{"formula": "laihunite (Fe3Si2O8)", "xc": "r2SCAN+U", "heat of formation [eV per atom]": -2.3}